Calculated properties

r²SCAN gives the barium calcium bismuth hydride BaCaBiH (P-6m2, hexagonal) a volume of 29.6 Å³ per atom.
r²SCAN gives the potassium zinc antimonide KZnSb (P6$_3$/mmc, hexagonal) a formation energy of -0.52 eV per atom.
r2SCAN+D3(BJ)-ATM gives chalcopyrite CuAlTe$_2$ ((100) plane strained biaxially by +1.5%) an energy relative to the unstrained cell of 2.799 meV/atom and a mean in-plane stress, positive in tension of 1.092 GPa.
Stillinger-Weber (force field) predicts that CdHg$_4$Se$_3$Te$_2$ (Imm2, orthorhombic) ((001) plane strained biaxially by +1.6%) has an energy relative to the unstrained cell of 2.777 meV/atom and a mean in-plane stress, positive in tension of 0.910 GPa.
SevenNet-0 (machine-learned potential) gives the niobium vanadium gallium carbide Nb$_3$VGa$_2$C$_2$ (P3m1, trigonal) (remark: without LO-TO splitting) a highest zone-center phonon of 619 cm⁻¹.
SOGGA predicts that intermetallic Li$_2$AgZn (P4/mmm, tetragonal) (pressure: 6 GPa) has a density of states within about 0.2 eV of the Fermi level of 0.290 states/eV per atom.
r²SCAN gives In$_2$Al$_3$GaAs$_4$P$_2$ (Cm, monoclinic) (pressure: 4 GPa) (remark: without LO-TO splitting) a highest zone-center phonon of 413 cm⁻¹.
GGA-PBEsol predicts that intermetallic AlHfZn (I4mm, tetragonal) (keeping the MgHfZn lattice) has a calculated band gap of 0.00 eV.